Calculations on Sb substituting for Ge in a sheet of GeTiO3 (25% Sb) with DFT (PBEsol) yield a net spin moment of the cell of 1 μB and a largest spin moment on one atom of 0.259 μB.

Calculations on a (001)-oriented surface of Ruddlesden-Popper Ba2PbO4 (thickness t = 13.4 Å) with DFT (PBE) yield an ionization potential of 4.01 eV.

With DFT (LDA), we obtain for a (11-20)-oriented surface of In3P2As (P3m1, #156) (thickness t = 4.2 Å) an ionization potential of 5.43 eV.

Calculations on the neutral point defect V(O) (next to 1 Al) in indium gallium aluminum oxide (In2GaAlO6) (P-6m2, #187) (30-atom simulation cell) with DFT (PBE) yield a calculated widest gap near the Fermi level of 0.954 eV and a calculated gap between filled and empty levels of 0.553 eV.

With DFT (PBEsol), we obtain for lithium aluminum gallium oxide (Li3AlGa2O6) (C2/m, #12) a bulk modulus of 183 GPa.

Calculations on a freestanding sheet of 3R-MoSSe (thickness of 4 layers) with PBE+D3(BJ) yield a mean distance to the nearest neighbour of 2.445 Å, a height between the outermost atoms of 21.68 Å and a mean spacing of the layers of 6.146 Å.

With DFT (r2SCAN), we obtain for Zn substituting for Al (next to 9 Al and 3 Mo) in MoAl5 (P-1) (1 in 30) a density of states within about 0.4 eV of the Fermi level of 0.200 states/eV per atom.

Calculations on magnesium zinc oxide (Mg2ZnO3) (P21/m, #11) with DFT (LDA) yield a calculated band gap of 3.07 eV.